First-principles data

According to PBEsol, Mo-site Ar impurity at the mixed dislocation (b = 1/2⟨111⟩, character angle 71°) in Mo (Im-3m) (Burgers vector 1/2⟨111⟩, line along ⟨111⟩, glide plane (110), one defect per 8.1 Å of line) has a nearest-neighbor distance of Ar in the bulk of 2.73 angstrom and a Lowdin charge of Ar, bulk of 0.43 e.